Q: What does r2SCAN meta-GGA give for triclinic ordered Cs₁.₅Li₀.₅Mo₃Se₄ (P1̄)?
A: The density is 5.70 g/cm³ and the cohesive energy is 4.08 eV/atom.

Q: What does r2SCAN+rVV10 give for tetragonal dicalcium stannide (P4/n)?
A: The density is 3.22 g/cm³, the energy above competing phases is 68 meV/atom and the cohesive energy is 3.34 eV/atom.
Experiment gives Ca2Sn (Pnma) a density of 3.47 g/cm³ (single crystal, 273 K).

Task: estimate the r2SCAN+U result for monoclinic mercury(II) metavanadate (C2/m).
Answer: density 5.84 g/cm³ and energy above competing phases -13 meV/atom

Task: estimate the r2SCAN meta-GGA result for cubic Tb₄ReGa₁₂ (Im3̄m).
Answer: density 8.69 g/cm³, energy above competing phases 32 meV/atom and states at Fermi level 0.50 per eV per atom

Q: What does r2SCAN meta-GGA give for trigonal Sc₂Ti₂Cu₂C₃ (P3̄m1)?
A: The density is 5.02 g/cm³, the energy above competing phases is 140 meV/atom, the cohesive energy is 5.87 eV/atom and the states at Fermi level is 0.27 per eV per atom.

Task: estimate the r2SCAN meta-GGA result for monoclinic Mn₅Fe₅Ga₂ (C2/m).
Answer: density 7.36 g/cm³, energy above competing phases 103 meV/atom, cohesive energy 3.77 eV/atom and states at Fermi level 0.52 per eV per atom

Q: What does r2SCAN meta-GGA give for triclinic Al₂Si₂B₂O₅N₂(PO₄)(OH) (P1)?
A: The density is 2.56 g/cm³, the energy above competing phases is 29 meV/atom and the cohesive energy is 6.15 eV/atom.

Q: What does r2SCAN+rVV10 give for orthorhombic B₄ON₃F (Pnma)?
A: The density is 2.39 g/cm³, the energy above competing phases is 30 meV/atom and the cohesive energy is 6.66 eV/atom.

Task: estimate the r2SCAN meta-GGA result for CaY4Bi5 (I4/m).
Answer: density 7.46 g/cm³, energy above competing phases 22 meV/atom, cohesive energy 4.07 eV/atom and states at Fermi level 0.26 per eV per atom

Q: What does r2SCAN meta-GGA give for orthorhombic NaSn₂I₄Br (Cmcm)?
A: The density is 4.08 g/cm³, the energy above competing phases is 67 meV/atom and the cohesive energy is 2.53 eV/atom.

Q: What does r2SCAN meta-GGA give for triclinic SnIr₈Si₁₃S₁₁ (P1)?
A: The density is 7.10 g/cm³, the energy above competing phases is 110 meV/atom and the cohesive energy is 5.27 eV/atom.

Task: estimate the HSE06 hybrid DFT result for La7ScTi8Sb8O48 (P312).
Answer: density 5.46 g/cm³ and energy above competing phases 21 meV/atom

Q: What does r2SCAN+rVV10 give for Cd5O2(PO4)2 (P21/c)?
A: The density is 6.18 g/cm³, the energy above competing phases is 44 meV/atom and the cohesive energy is 4.32 eV/atom.

Q: What does r2SCAN meta-GGA give for monoclinic Al₂GeO₅ (C2/c)?
A: The density is 4.76 g/cm³, the energy above competing phases is 29 meV/atom and the cohesive energy is 5.89 eV/atom.

Task: estimate the r2SCAN meta-GGA result for hexagonal titanium diboride.
Answer: density 4.52 g/cm³, cohesive energy 6.80 eV/atom and states at Fermi level 0.124 per eV per atom
As measured, TiB2 (P6/mmm) has a density of 4.5 g/cm³ (hexagonal, hP3) and a cohesive energy of 6.53 eV per atom (hexagonal, atomization energy from thermochemical data at 298 K).

Task: estimate the r2SCAN meta-GGA result for rhombohedral Sc₅Ti₄N₇ (R3̄m).
Answer: density 4.53 g/cm³